Computed values

PET-MAD-S 1.6 (machine-learned potential) run on AuCu4Sn [F-43m] finished: lowest zone-center optical phonon frequency (negative if imaginary) = 34.37 cm^-1
MACE-MPA-0 (machine-learned potential) run on ordered Mg0.25Cd0.5Zn0.25O [R3m, No. 160], applied [0001]–[11-20] shear of +3.6% finished: lowest zone-center optical phonon frequency (negative if imaginary) = 29.64 cm^-1
PBEsol run on In3BN2P2 [P-4m2, No. 115], (001) biaxial strain, ε = -0.75% finished: lowest zone-center optical phonon frequency (negative if imaginary) = 65.53 cm^-1
r2SCAN run on ordered CaIn0.5Ga0.5N [P4mm, No. 99], pressure: 6 GPa finished: lowest zone-center optical phonon frequency (negative if imaginary) = 116.4 cm^-1
HSE06 run on NiTi [P21/m, No. 11], applied [100]–[010] shear of +3.6% finished: lowest zone-center optical phonon frequency (negative if imaginary) = 162.4 cm^-1
r2SCAN run on D019 Fe3Sn [P63/mmc], +2.4% biaxial strain in the (0001) plane, other dimensions held finished: lowest zone-center optical phonon frequency (negative if imaginary) = 91.29 cm^-1
LDA run on ordered Sn0.5Si0.5HfO4 [C2/m, No. 12] finished: lowest zone-center optical phonon frequency (negative if imaginary) = 67.20 cm^-1
PBEsol run on NbMo5PtAg [Pmm2, No. 25] finished: lowest zone-center optical phonon frequency (negative if imaginary) = 89.66 cm^-1